crystal	space group	case	theory	remark	result
ZrB2	P6/mmm	Sc migration by the vacancy mechanism, on Zr's site, paired with a vacancy of Zr, rich limits set by the pure elements or spontaneous vacancies, ignoring other compounds	r2SCAN meta-GGA	this method missed its lab check; may not be converged with the cell's size; diffusion in real samples may be far faster	Zr-rich activation energy for diffusion via equilibrium vacancies 11.30 eV; B-rich activation energy for diffusion via equilibrium vacancies 8.10 eV
Al	Fm-3m	Ca migration by the vacancy mechanism, on Al's site, paired with a vacancy of Al	r2SCAN meta-GGA	this method missed its lab check on differences between solutes	E<sub>a</sub> for diffusion, equilibrium c<sub>v</sub> 1.16 eV; extrinsic diffusion activation energy (fixed vacancy concentration) 0.43 eV
Mo<sub>3</sub>Si (trimolybdenum silicide)	Pm-3n	vacancy-mediated Ga diffusion, Mo-substitutional, in a pair with V_Mo, rich limits at Δμ<sub>i</sub> = 0 or zero vacancy formation energy, whichever is reached first, without other compounds	optB86b-vdW on r²SCAN geometries	the same calculation in r2SCAN missed its lab check; an upper bound; diffusion in real samples may be far faster	Mo-rich activation energy for diffusion via equilibrium vacancies 3.79 eV; Si-rich activation energy for diffusion via equilibrium vacancies 3.38 eV
OsAl	Pm-3m	vacancy-mediated Na diffusion, Al-substitutional, in a pair with V_Al, rich limits at Δμ<sub>i</sub> = 0 or zero vacancy formation energy, whichever is reached first, without other compounds	optB86b-vdW on r²SCAN geometries	the same calculation in r2SCAN missed its lab check; a lower, disordered structure isn't counted; diffusion in real samples may be far faster	Os-rich activation energy for diffusion via equilibrium vacancies 4.99 eV; Al-rich activation energy for diffusion via equilibrium vacancies 5.73 eV
MoN (molybdenum mononitride)	Pnma	vacancy-mediated Cr diffusion, substituting for Mo, with an Mo vacancy partner, cell setting b < c < a, rich conditions bounded by the elemental phases or by spontaneous vacancy formation, other compounds neglected	r2SCAN meta-GGA	this method missed its lab check; the perfect host can distort, which makes this less sure; diffusion in real samples may be far faster	Mo-rich activation energy for diffusion via equilibrium vacancies 3.36 eV; N-rich activation energy for diffusion via equilibrium vacancies 2.34 eV
RuTi	Pm-3m	Os migration by the vacancy mechanism, on Ru's site, paired with a vacancy of Ru, rich limits set by the pure elements or spontaneous vacancies, ignoring other compounds	PBEsol on r²SCAN geometries	the same calculation in r2SCAN missed its lab check; diffusion in real samples may be far faster	Ru-rich activation energy for diffusion via equilibrium vacancies 7.73 eV; Ti-rich activation energy for diffusion via equilibrium vacancies 6.22 eV
W2C	P-31m	Pt migration by the vacancy mechanism, on W's site, paired with a vacancy of W, rich limits set by the pure elements or spontaneous vacancies, ignoring other compounds	RPBE on r²SCAN geometries	the same calculation in r2SCAN missed its lab check; diffusion in real samples may be far faster	W-rich activation energy for diffusion via equilibrium vacancies 3.95 eV; C-rich activation energy for diffusion via equilibrium vacancies 3.90 eV
HfB<sub>2</sub> (hafnium diboride)	P6/mmm	vacancy-mediated Rh diffusion, Hf-substitutional, in a pair with V_Hf, rich limits at Δμ<sub>i</sub> = 0 or zero vacancy formation energy, whichever is reached first, without other compounds	RPBE on r²SCAN geometries	the same calculation in r2SCAN missed its lab check; may not be converged with the cell's size; diffusion in real samples may be far faster	Hf-rich activation energy for diffusion via equilibrium vacancies 8.63 eV; B-rich activation energy for diffusion via equilibrium vacancies 5.70 eV
ScAl	Pm-3m	vacancy-mediated Ir diffusion, Sc-substitutional, in a pair with V_Sc, rich limits at Δμ<sub>i</sub> = 0 or zero vacancy formation energy, whichever is reached first, without other compounds	RPBE on r²SCAN geometries	the same calculation in r2SCAN missed its lab check; may not be converged with the cell's size; diffusion in real samples may be far faster	Sc-rich activation energy for diffusion via equilibrium vacancies 2.06 eV; Al-rich activation energy for diffusion via equilibrium vacancies 1.19 eV
TaN (tantalum nitride)	P-6m2	vacancy-mediated Ir diffusion, Ta-substitutional, in a pair with V_Ta, rich limits at Δμ<sub>i</sub> = 0 or zero vacancy formation energy, whichever is reached first, without other compounds	RPBE on r²SCAN geometries	the same calculation in r2SCAN missed its lab check; may not be converged with the cell's size; diffusion in real samples may be far faster	Ta-rich activation energy for diffusion via equilibrium vacancies 5.11 eV; N-rich activation energy for diffusion via equilibrium vacancies 3.22 eV
PtAl<sub>2</sub> (platinum dialuminide)	Fm-3m	vacancy-mediated Ir diffusion, Al-substitutional, in a pair with V_Al, rich limits at Δμ<sub>i</sub> = 0 or zero vacancy formation energy, whichever is reached first, without other compounds	optB86b-vdW on r²SCAN geometries	the same calculation in r2SCAN missed its lab check; diffusion in real samples may be far faster	Pt-rich activation energy for diffusion via equilibrium vacancies 2.08 eV; Al-rich activation energy for diffusion via equilibrium vacancies 3.41 eV
Pd<sub>2</sub>Si (palladium silicide)	P-62m	vacancy-mediated Ag diffusion, Pd-substitutional, in a pair with V_Pd, rich limits at Δμ<sub>i</sub> = 0 or zero vacancy formation energy, whichever is reached first, without other compounds	RPBE on r²SCAN geometries	the same calculation in r2SCAN missed its lab check; diffusion in real samples may be far faster	Pd-rich activation energy for diffusion via equilibrium vacancies 2.53 eV; Si-rich activation energy for diffusion via equilibrium vacancies 1.54 eV